Within HSE06, a (010)-oriented FeSr₂BaO₅ surface (No. 71) (d_slab = 11.7 Å) is found to have a density of states within about 0.2 eV of the Fermi level of 0.034 states/eV per atom, a spin polarisation near the Fermi level of 100 % and a largest spin moment on one atom of 3.875 μB.
a (010)-oriented Ga₂Pd₆Sc surface (No. 12) (d_slab = 4.5 Å) was studied in HSE06, where its density of states within about 0.2 eV of the Fermi level equals 0.264 states/eV per atom.
Within PBEsol, a (010)-oriented GaAuCa₂ surface (No. 38) (d_slab = 6.1 Å) is found to have a density of states within about 0.2 eV of the Fermi level of 0.796 states/eV per atom.
a (100)-oriented NbHf₄C₅ surface (No. 87) (d_slab = 10.8 Å) was studied in r²SCAN+SOC, where its density of states within about 0.2 eV of the Fermi level equals 0.171 states/eV per atom.
Within r²SCAN+D4, a (001)-oriented GaInCa₃ surface (No. 63) (d_slab = 10.5 Å) is found to have a density of states within about 0.2 eV of the Fermi level of 0.602 states/eV per atom.
Within PBEsol, a (101̄1)-oriented hexagonal close-packed nickel surface (d_slab = 7.5 Å) is found to have a density of states within about 0.2 eV of the Fermi level of 1.996 states/eV per atom, a spin polarisation near the Fermi level of -83.00 % and a largest spin moment on one atom of 0.686 μB.
The (11-20) surface of ZrAgAl (P63/mmc) (9.1 Å film) was studied in MS0, where its density of states within about 0.2 eV of the Fermi level equals 0.965 states/eV per atom.
Within HSE06, AlRh₂Sc₃ (No. 123) (remark: doubtful) is found to have a density of states within about 0.2 eV of the Fermi level of 0.301 states/eV per atom.